AgAu7 intermetallic [Fm-3m]
functional: r2SCAN
total magnetic moment per atom: 0.00 μB/atom

LaYSiO4(CN2) [P21/c]
functional: r2SCAN
total magnetic moment per atom: 0.00 μB/atom

Sc3Pd4In intermetallic [Im-3m]
functional: r2SCAN
total magnetic moment per atom: 0.00 μB/atom

In2CrTe4 [P-3m1]
functional: optB86b-vdW
remark: the magnetic order is undecided
total magnetic moment per atom: 0.54 μB/atom

Na2Te2O5 [C2/c]
functional: HSE06
total magnetic moment per atom: 0.00 μB/atom

cesium neodymium zinc telluride (CsNdZnTe3) [Cmcm]
functional: HSE06
remark: 4f moments left out
total magnetic moment per atom: 0.00 μB/atom

calcium molybdenum oxide (CaMo5O8) [P21/c]
functional: r2SCAN
total magnetic moment per atom: 0.00 μB/atom

lanthanum nickel germanide (LaNi2Ge3) [I4/mmm]
functional: r2SCAN
total magnetic moment per atom: 0.00 μB/atom